First-principles data

Fe adatom on a freestanding h-BN monolayer was studied in rev-vdW-DF2 (remark: not checked against measurements), where its formation energy when neutral (from bcc Fe) equals 4.73 eV. Within r2SCAN+rVV10, nitrogen adatom on a single layer of GaSe in vacuum, with no substrate (remark: the same atoms are lower as another defect; not checked against measurements) is found to have a formation energy when neutral (from N2 gas) of 3.59 eV.